First-principles data

r²SCAN run on Na2ZrSe2S (space group C2/m) finished: energy above hull (E_hull) = 4 meV atom⁻¹, cohesive energy E_c = 4.24 eV per atom, density = 3.95 g/cm³
r²SCAN+rVV10 run on Rb4EuI6 (space group R-3c) finished: heat of formation = -1.76 eV per atom
HSE06 run on Ac2CoPuO8 (space group P-1) finished: theoretical min. direct gap = 2.49 eV
r²SCAN run on ThPaNi2As2 (space group P-3m1) finished: average interband ε₂ between 800 and 2500 nm = 20
r²SCAN run on Cu3Sn (space group Cmcm) finished: Cu 3d orbital occupancy per atom = 9.8, centre of gravity of the occupied Cu 3d states with respect to the Fermi energy = -3.35 eV, Sn 5s orbital occupancy per atom = 1.5, centre of gravity of the occupied Sn 5s states with respect to the Fermi energy = -8.09 eV, Sn 5p orbital occupancy per atom = 3.4, centre of gravity of the occupied Sn 5p states with respect to the Fermi energy = -4.00 eV
r²SCAN run on HgMo6S8 (space group R-3) finished: electronic DOS at the Fermi energy = 0.55 per eV per atom
r²SCAN+rVV10 run on BaGdCuTe3 (space group Cmcm) finished: mean local plus induced spin moment per Gd atom = 7 μ_B
r²SCAN run on weberite-type Gd3NbO7 (space group Cmcm) finished: average volume per atom = 13.5 Å^3/atom
r²SCAN+rVV10 run on Ba3AlSe4Cl (space group Pnma) finished: average Bader volume of Ba = 27.6 Å^3, average Bader volume of Al = 5.5 Å^3, average Bader volume of Se = 37.8 Å^3, average Bader volume of Cl = 33.7 Å^3
r²SCAN run on NbVCo (space group Imma) finished: ε′(633 nm) = 2.4, ε_2 at 633 nm = 33
r²SCAN + spin-orbit coupling run on K2Cd3O4 (space group C2/c) finished: spin splitting ΔE_VB = 0.00 meV, linear-in-k valence-band spin-splitting parameter = 0.00 eV Å, energy separation of the spin-split conduction bands = 0.00 meV, k-linear conduction-band spin-splitting coefficient = 0.00 eV Å
r²SCAN+rVV10 run on (ClO2)SbF6 (space group P2/c) finished: NN Cl–O separation = 1.41 angstrom, NN Sb–F separation = 1.88 angstrom
r²SCAN run on La2CuAu3Si4 (space group P-4m2) finished: density = 9.06 g/cm³
r²SCAN run on Ti3V2As3 (space group P63/mcm) finished: average volume per atom = 14.9 Å^3/atom
HSE06 run on cubic Mg3P2 finished: theoretical min. direct gap = 2.24 eV, theoretical band gap in the presence of spin-orbit coupling = 2.22 eV; vs experiment: band gap = 1.6 eV (approximate value)
r²SCAN run on Ca3YZr2N6 (space group C2/m) finished: electronic DOS at the Fermi energy = 0.52 per eV per atom